DFT (r2SCAN) run on U5C2S2 (space group R-3m) finished: first-step iron uptake by weight of starting material = 37.1 %
DFT (r2SCAN) run on U5C2OS2 (space group R3m, #160) finished: first-step iron uptake by weight of starting material = 1.1 %